Simulation summary

According to r²SCAN with independent particles and HSE06's gap, at long wavelengths, Ca2BiO6As in Cmc2_1, #36 has a zero-frequency birefringence at the independent-particle level of 0.085 and a long-wavelength refractive index (IPA) of 1.88.

At the r²SCAN+rVV10 level, Hg2CuBS4 in I-42m, #121 shows a modulus of elasticity in shear of 18 GPa and a Young's modulus (Y) of 50 GPa.

At the r²SCAN level, the (11-1) surface of AlNbO4 in P2/c shows a surface energy of 1.05 J/m^2.

According to r²SCAN+U, MoYO3 in Pnma, #62 has a mean free path at which the normalized cumulative κ_ph reaches 0.5 at room temperature in r²SCAN+U BTE calculations of 2.8 nm and a Γ_4ph/Γ_total of heat-carrying phonons at room temperature (r2SCAN+U, BTE) of 28.3 %.